Calculated properties

- short-circuited Al(111)/wurtzite Al0.67Sc0.33N(0001)/Al(111) capacitor, 8 cation planes thick, ordered alloy with zigzag chains of the rarer cation, fcc Al strained to fit the film, abrupt single-domain model, with 2/3 N added for each outermost cation at its top interface, polarized toward the top interface: RPBE on r2SCAN+rVV10 geometries (remark: not checked against measurements; an electrode reconstructed; an electrode reconstructed in the reference capacitor) ΔΦBn (top interface, vs. stoichiometric interface) -0.14 eV